First-principles data

When monoclinic radium platinum hydride RaPtH3 (C2/c) is calculated with r2SCAN+rVV10, the calculated VBM–CBM gap is 1.26 eV.
When triclinic Li6CuB4O10 (P-1) is calculated with HSE06, the phonon mean free path at 50% cumulative lattice thermal conductivity at room temperature (BTE, HSE06) is 14.1 nm and the relative weight of the four-phonon channel in the scattering of phonons that carry heat, from HSE06-based Boltzmann transport at room temperature is 23.8 %.
When triclinic ruthenium arsenide RuAs4 (P-1) is calculated with r2SCAN+rVV10, the calculated VBM–CBM gap is 0.63 eV.
When orthorhombic BaMg4Ag intermetallic (Pmma) is calculated with r2SCAN, the ΔHf is -0.12 eV per atom.
When rhombohedral sodium calcium zirconium nitride NaCa3Zr4N8 (R-3m) is calculated with r2SCAN (remark: the magnetic order is undecided), the magnetic moment is 0.05 μB per atom.
We ran r2SCAN on monoclinic potassium copper tin oxide KCu3Sn2O6 (C2/m) and found that its modulus of elasticity in shear is 42 GPa and its Young's modulus of elasticity is 113 GPa.
When trigonal ordered TaW0.5Mo1.5 (P-3m1) is calculated with the Boltzmann equation for a metal (on r2SCAN's electron-phonon coupling, with PBEsol's spin-orbit correction), the 300 K mean free path of conduction electrons is 19.0 nm, the phonon-limited electrical resistivity at room temperature (r2SCAN, including any spin-orbit correction) is 4.76 μΩ·cm, the r2SCAN resistivity of a square wire of width 8 nm at room temperature, including any spin-orbit correction is 13.6 μΩ·cm, the electron transport relaxation time τtr at room temperature (Drude model, r2SCAN, incl. any SOC correction) is 20.1 fs, the maximum-to-minimum directional resistivity ratio from r2SCAN with any spin-orbit coupling correction is 1.09 and the ρph(300 K) along the best-conducting direction (r2SCAN, SOC-corrected where applicable) is 4.63 μΩ·cm.
When Cu3TaTe2Se2 (Cmm2) (temperature: 300) is calculated with Boltzmann equation in r2SCAN, the BTE-calculated mean phonon thermal conductivity κph at room temperature using the r²SCAN functional is 4.20 W/(m·K), the worst-direction phonon thermal conductivity kph at room temperature (Boltzmann transport, r2SCAN) is 4.01 W/(m·K), the anisotropy factor κ_lat(max)/κ_lat(min) at room temperature from the BTE with the r2SCAN meta-GGA is 1.09, the average phonon linewidth-to-frequency ratio at room temperature from the Boltzmann transport equation with r2SCAN is 1.63 % and the relative coherence contribution to the lattice thermal conductivity at room temperature (BTE, r2SCAN) is 1.19 %.
We ran isotropic Eliashberg theory in r2SCAN on orthorhombic scandium beryllium boride ScBeB2 (Cmcm) (spin-orbit: if heavy) and found that its r2SCAN-based isotropic Migdal–Eliashberg critical temperature corrected for spin-orbit interaction where applicable is 0.0 K.
We ran r2SCAN on IrBi2 (P21/c) and found that its ΔHf is -0.06 eV per atom.
When orthorhombic As2S (Cmcm) is calculated with r2SCAN+rVV10, the D_calc is 3.95 g/cm³ and the cohesive energy is 3.10 eV per atom.
We ran Boltzmann equation in r2SCAN on Sr2Bi2O5 (Pnma) and found that its relative coherence contribution to the lattice thermal conductivity at room temperature (BTE, r2SCAN) is 9.52 %, its anisotropy factor κ_lat(max)/κ_lat(min) at room temperature from the BTE with the r2SCAN meta-GGA is 2.12, its r2SCAN phonon thermal conductivity κph in the direction of poorest heat conduction at room temperature is 1.80 W/(m·K), its average phonon linewidth-to-frequency ratio at room temperature from the Boltzmann transport equation with r2SCAN is 3.04 % and its BTE-calculated mean phonon thermal conductivity κph at room temperature using the r²SCAN functional is 2.98 W/(m·K).